Computed values

Compound, System, Functional, Remark, Result
gaseous InMe2(OSiMe3), name: dimethyl(trimethylsiloxo)indium, binary-encounter-Bethe (BEB) theory on Hartree-Fock orbitals with an ωB97M-V threshold, not checked against measurements, peak total electron-impact ionisation cross-section 23.0 Å²; electron energy at which the ionization cross section peaks 76 eV
gaseous TaH2F3, name: trifluorodihydridotantalum, binary-encounter-Bethe (BEB) theory on Hartree-Fock orbitals with an ωB97M-V threshold, not checked against measurements; Hartree-Fock's electronic state may differ from DFT's, peak total electron-impact ionisation cross-section 7.07 Å²; electron energy at which the ionization cross section peaks 106 eV
gaseous MoO2Cl2(SMe2), name: dichloro(dimethyl sulfide)dioxomolybdenum, binary-encounter-Bethe (BEB) theory on Hartree-Fock orbitals with an ωB97M-V threshold, not checked against measurements; Hartree-Fock's electronic state may differ from DFT's, peak total electron-impact ionisation cross-section 20.5 Å²; electron energy at which the ionization cross section peaks 80 eV
gaseous CHF2, name: difluoromethyl radical, binary-encounter-Bethe (BEB) theory on Hartree-Fock orbitals with an ωB97M-V threshold, -, peak total electron-impact ionisation cross-section 3.93 Å²
gaseous MoI2, name: molybdenum diiodide, binary-encounter-Bethe (BEB) theory on Hartree-Fock orbitals with an ωB97M-V threshold, not checked against measurements; Hartree-Fock's electronic state may differ from DFT's, peak total electron-impact ionisation cross-section 15.4 Å²; electron energy at which the ionization cross section peaks 56 eV
gaseous CoCp(OH2), name: aqua(cyclopentadienyl)cobalt, binary-encounter-Bethe (BEB) theory on Hartree-Fock orbitals with an ωB97M-V threshold, not checked against measurements; Hartree-Fock's electronic state may differ from DFT's, peak total electron-impact ionisation cross-section 17.4 Å²; electron energy at which the ionization cross section peaks 82 eV
gaseous HNEt2, name: diethylamine, binary-encounter-Bethe (BEB) theory on Hartree-Fock orbitals with an ωB97M-V threshold, -, peak total electron-impact ionisation cross-section 13.4 Å²
gaseous TaF5(OMe2), name: (dimethyl ether)pentafluorotantalum, binary-encounter-Bethe (BEB) theory on Hartree-Fock orbitals with an ωB97M-V threshold, not checked against measurements; Hartree-Fock's electronic state may differ from DFT's, peak total electron-impact ionisation cross-section 14.0 Å²; electron energy at which the ionization cross section peaks 110 eV
gaseous Hf(vinyl)4, name: tetravinylhafnium, binary-encounter-Bethe (BEB) theory on Hartree-Fock orbitals with an ωB97M-V threshold, not checked against measurements; Hartree-Fock's electronic state may differ from DFT's, peak total electron-impact ionisation cross-section 24.0 Å²; electron energy at which the ionization cross section peaks 70 eV
gaseous Rh(PF3)2, name: bis(trifluorophosphine)rhodium, binary-encounter-Bethe (BEB) theory on Hartree-Fock orbitals with an ωB97M-V threshold, not checked against measurements; its ionization threshold is unsure; Hartree-Fock's electronic state may differ from DFT's, peak total electron-impact ionisation cross-section 15.3 Å²; electron energy at which the ionization cross section peaks 104 eV
gaseous MoHF2, name: difluorohydridomolybdenum, binary-encounter-Bethe (BEB) theory on Hartree-Fock orbitals with an ωB97M-V threshold, not checked against measurements; Hartree-Fock's electronic state may differ from DFT's, peak total electron-impact ionisation cross-section 6.53 Å²; electron energy at which the ionization cross section peaks 98 eV
gaseous Si(O)HMe, name: hydrido(methyl)oxosilicon, binary-encounter-Bethe (BEB) theory on Hartree-Fock orbitals with an ωB97M-V threshold, not checked against measurements, peak total electron-impact ionisation cross-section 7.56 Å²; electron energy at which the ionization cross section peaks 78 eV
gaseous HtBu-amd, "name: N,N'-di-tert-butylacetamidine", binary-encounter-Bethe (BEB) theory on Hartree-Fock orbitals with an ωB97M-V threshold, -, peak total electron-impact ionisation cross-section 29.9 Å²
gaseous TiCl3(NEt2), name: trichloro(diethylamido)titanium, binary-encounter-Bethe (BEB) theory on Hartree-Fock orbitals with an ωB97M-V threshold, not checked against measurements; Hartree-Fock's electronic state may differ from DFT's, peak total electron-impact ionisation cross-section 23.9 Å²; electron energy at which the ionization cross section peaks 76 eV
gaseous MoOCl(OEt), name: chloro(ethoxo)oxomolybdenum, binary-encounter-Bethe (BEB) theory on Hartree-Fock orbitals with an ωB97M-V threshold, not checked against measurements; Hartree-Fock's electronic state may differ from DFT's, peak total electron-impact ionisation cross-section 14.7 Å²; electron energy at which the ionization cross section peaks 83 eV
gaseous Ni(PF3), name: (trifluorophosphine)nickel, binary-encounter-Bethe (BEB) theory on Hartree-Fock orbitals with an ωB97M-V threshold, not checked against measurements; its ionization threshold is unsure; Hartree-Fock's electronic state may differ from DFT's, peak total electron-impact ionisation cross-section 9.22 Å²; electron energy at which the ionization cross section peaks 120 eV
gaseous Ir(Me-amd)(CO), "name: carbonyl(N,N'-dimethylacetamidinato)iridium", binary-encounter-Bethe (BEB) theory on Hartree-Fock orbitals with an ωB97M-V threshold, not checked against measurements; Hartree-Fock's electronic state may differ from DFT's, peak total electron-impact ionisation cross-section 23.3 Å²; electron energy at which the ionization cross section peaks 78 eV
gaseous CHFCl2, name: dichlorofluoromethane, binary-encounter-Bethe (BEB) theory on Hartree-Fock orbitals with an ωB97M-V threshold, -, peak total electron-impact ionisation cross-section 8.64 Å²
gaseous SnMe2(NH2)2, name: diamidodimethyltin, binary-encounter-Bethe (BEB) theory on Hartree-Fock orbitals with an ωB97M-V threshold, not checked against measurements, peak total electron-impact ionisation cross-section 14.9 Å²; electron energy at which the ionization cross section peaks 72 eV
gaseous InMe(O2CH), name: (formato)(methyl)indium, binary-encounter-Bethe (BEB) theory on Hartree-Fock orbitals with an ωB97M-V threshold, not checked against measurements, peak total electron-impact ionisation cross-section 11.2 Å²; electron energy at which the ionization cross section peaks 86 eV
gaseous WO2H, name: hydridodioxotungsten, binary-encounter-Bethe (BEB) theory on Hartree-Fock orbitals with an ωB97M-V threshold, not checked against measurements; Hartree-Fock's electronic state may differ from DFT's, peak total electron-impact ionisation cross-section 7.09 Å²; electron energy at which the ionization cross section peaks 88 eV
gaseous BH3(NMe3), name: trihydrido(trimethylamine)boron, binary-encounter-Bethe (BEB) theory on Hartree-Fock orbitals with an ωB97M-V threshold, not checked against measurements, peak total electron-impact ionisation cross-section 13.5 Å²; electron energy at which the ionization cross section peaks 74 eV
gaseous HfCl2(OH), name: dichloro(hydroxo)hafnium, binary-encounter-Bethe (BEB) theory on Hartree-Fock orbitals with an ωB97M-V threshold, not checked against measurements; Hartree-Fock's electronic state may differ from DFT's, peak total electron-impact ionisation cross-section 12.0 Å²; electron energy at which the ionization cross section peaks 72 eV
gaseous GeMe(NH2)3, name: triamino(methyl)germane, binary-encounter-Bethe (BEB) theory on Hartree-Fock orbitals with an ωB97M-V threshold, not checked against measurements, peak total electron-impact ionisation cross-section 13.7 Å²; electron energy at which the ionization cross section peaks 76 eV
gaseous MnBr(CO)4, name: bromotetracarbonylmanganese, binary-encounter-Bethe (BEB) theory on Hartree-Fock orbitals with an ωB97M-V threshold, not checked against measurements; its ionization threshold is unsure; Hartree-Fock's electronic state may differ from DFT's, peak total electron-impact ionisation cross-section 16.4 Å²; electron energy at which the ionization cross section peaks 92 eV
gaseous AsO(OH), name: hydroxooxoarsenic, binary-encounter-Bethe (BEB) theory on Hartree-Fock orbitals with an ωB97M-V threshold, not checked against measurements, peak total electron-impact ionisation cross-section 6.22 Å²; electron energy at which the ionization cross section peaks 86 eV
gaseous SiH3(OtBu), name: (tert-butoxy)silane, binary-encounter-Bethe (BEB) theory on Hartree-Fock orbitals with an ωB97M-V threshold, not checked against measurements, peak total electron-impact ionisation cross-section 15.6 Å²; electron energy at which the ionization cross section peaks 77 eV
gaseous GaMe2(acac), name: (acetylacetonato)dimethylgallium, binary-encounter-Bethe (BEB) theory on Hartree-Fock orbitals with an ωB97M-V threshold, not checked against measurements, peak total electron-impact ionisation cross-section 22.1 Å²; electron energy at which the ionization cross section peaks 81 eV
gaseous ZrF(NMe2), name: (dimethylamido)fluorozirconium, binary-encounter-Bethe (BEB) theory on Hartree-Fock orbitals with an ωB97M-V threshold, not checked against measurements; Hartree-Fock's electronic state may differ from DFT's; a ground state's spin is unsure, peak total electron-impact ionisation cross-section 13.4 Å²; electron energy at which the ionization cross section peaks 76 eV
gaseous GeMe3(iPr), name: isopropyltrimethylgermane, binary-encounter-Bethe (BEB) theory on Hartree-Fock orbitals with an ωB97M-V threshold, not checked against measurements, peak total electron-impact ionisation cross-section 20.4 Å²; electron energy at which the ionization cross section peaks 72 eV
gaseous HfCl2(NEtMe), name: dichloro(ethylmethylamido)hafnium, binary-encounter-Bethe (BEB) theory on Hartree-Fock orbitals with an ωB97M-V threshold, not checked against measurements; Hartree-Fock's electronic state may differ from DFT's, peak total electron-impact ionisation cross-section 20.3 Å²; electron energy at which the ionization cross section peaks 72 eV
gaseous Ge(NMe2)3, name: tris(dimethylamido)germanium, binary-encounter-Bethe (BEB) theory on Hartree-Fock orbitals with an ωB97M-V threshold, not checked against measurements, peak total electron-impact ionisation cross-section 26.5 Å²; electron energy at which the ionization cross section peaks 74 eV